First-principles data

We ran N12 on Al2BaTe4 in P4/nbm, #125 and found that its E_f is -0.80 eV atom⁻¹.
When silver niobate (AgNbO3) in P4mm, #99 is calculated with DFT-HSE06, the computed band gap is 2.83 eV. In experiments on AgNbO3 (phase not stated), the band gap is 2.7 eV.
When NaRhTe2 in R-3m, #166 is calculated with DFT-HSE06, the computed band gap is 0.69 eV.
When MoPtNi2 in Pmm2 is calculated with DFT-PBEsol, the bulk modulus B0 is 265 GPa.
We ran DFT-r2SCAN on AlB2N3 in I-4m2, #119 (+2.25% biaxial strain in the (110) plane, other dimensions held) and found that its computed lowest direct bandgap is 4.178 eV.
When GeSb2Se2Te2 in R-3m, #166 is calculated with DFT-HSE06, the computed band gap is 0.00 eV.
When CaGeSr in F-43m, #216 is calculated with OFR2, the computed lowest direct bandgap is 0.545 eV.
When Al3PAsSb in Imm2 is calculated with PBEsol on HSE06 bands+SOC, the electron mobility averaged over all directions at 300 K is 353.2 cm²/(V s) and the isotropically averaged hole mobility (T = 300 K) is 599.9 cm²/(V s).
We ran DFT-PBEsol on BaBr2CdO2Pb in Cm, #8 (remark: without LO-TO splitting) and found that its maximum zone-center phonon frequency (no LO-TO splitting) is 506 cm^-1.
We ran HSEsol on Cd3Se4Sn in I-42m, #121 and found that its computed lowest direct bandgap is 2.057 eV and its reciprocal of the direction-averaged inverse hole effective mass is 0.693 m0.
We ran DFT-PBEsol on Al2C2Ca in P-3m1, #164 and found that its reciprocal of the direction-averaged inverse hole effective mass is 0.461 m0, its Hill shear modulus is 113.0 GPa, its aggregate Young's modulus Y (VRH) is 263.1 GPa, its C11 is 306.7 GPa and its C12 is 63.76 GPa.
When AlGa2Ir3 in P4/mmm, #123 (+1.5% biaxial strain in the (001) plane) is calculated with TM, the mean atomic volume is 13.9 Å³/atom.
We ran DFT-PBEsol on PdPtSn in C2/m, #12 and found that its Debye temperature (elastic) is 219.8 K.
When Br2CdI4Sn2 in C2/m, #12 is calculated with r2SCAN+rVV10, the bulk modulus B0 is 15 GPa.
We ran DFT-r2SCAN on AlO4ScZn in Imma, #74 (on the lattice of ScZnGaO4) and found that its computed lowest direct bandgap is 3.886 eV.
We ran DFT-r2SCAN on CGe2Si4Sn in Cm, #8 and found that its mean nearest-neighbour distance of Si is 2.166 Å and its mean nearest-neighbour distance of Ge is 2.191 Å.